Simulation summary

RhAl [Pm-3m], B trapped at a vacancy of Rh, B next to 8 Al and 6 Rh, including the vacancy's formation, B taken from α-rhombohedral B, removed Rh referred to the pure element; PBEsol on rescaled r2SCAN geometries (remark: not checked against measurements); solution energy E_sol excluding zero-point energy 4.29 eV
the gas-phase dissociative electron attachment e⁻ + InH(OH) → In(OH)⁻ + H; B2GP-PLYP-D3(BJ)//ωB97X-D3(BJ) (remark: not checked against measurements); thermodynamic threshold (T = 0 K) 0.70 eV
amorphous-phase Si4O5N2, reaction Si-O + HF → Si-F + H-O of one molecule with one Si-O bond, for one representative 1.59 Å Si–O bond, attacked Si coordinated by 4 O, leaving O by 2 Si, Si–O–Si angle 128°; r2SCAN+rVV10 (remark: not checked against measurements; a learned potential made the glass); E(pre-reaction complex) − E(empty glass) − E(free molecule) -0.43 eV
orthorhombic LaAg2 [Imma], structure optimized with r2SCAN, axes chosen so that c > b > a; r2SCAN + Boltzmann transport with a constant relaxation time (remark: this method missed its lab check on Hall coefficients for a constant mean free path; a component's sign depends on the scattering that is assumed); weak-field ordinary Hall coefficient at 295 K with the magnetic field along the a axis -2.48 ×10⁻¹⁰ m³/C; ordinary Hall coefficient R0 at 295 K in a weak field parallel to b (negative for electron-like carriers) -0.421 ×10⁻¹⁰ m³/C; ordinary part of the weak-field Hall coefficient at 295 K for H//c (RH < 0 if electron-like) 0.202 ×10⁻¹⁰ m³/C; ordinary Hall effect (OHE) coefficient averaged over orientations at 295 K (weak field, negative for electrons) -0.901 ×10⁻¹⁰ m³/C